Computed values

* m-hafnium oxide, S_O-Sr_Hf complex, charge -1, spin 1/2, on the O site with 3 Hf at a mean 2.08 Å, about C1 symmetry, nucleus: Hf with 7 O at 2.06 to 2.25 Å and 1 S at 2.73 Å, 2.73 Å from the atom with the most spin: r2SCAN on HSE06 geometries (remark: this charge is never the stable one; the isotropic part lacks core polarization) ¹⁷⁷Hf isotropic hyperfine parameter a_iso -11.2 MHz, ¹⁷⁷Hf anisotropic hyperfine parameter b (A∥ = a + 2b) 0.31 MHz